Simulation summary

[PET-OMAD-S (machine-learned potential)] HgZnSe2 (space group #160): mean lattice thermal conductivity at 300 K = 1.479 W/(m K), lattice thermal conductivity across the c axis at 300 K = 1.700 W/(m K), lattice thermal conductivity along the c axis at 300 K = 1.038 W/(m K), mean lattice thermal conductivity at 300 K with a single isotope of each element = 1.493 W/(m K)